DFT results

alpha2-AlTi3, (0001) slab, 11.5 Å film by EAM (force field) => specific surface energy 1.25 J/m²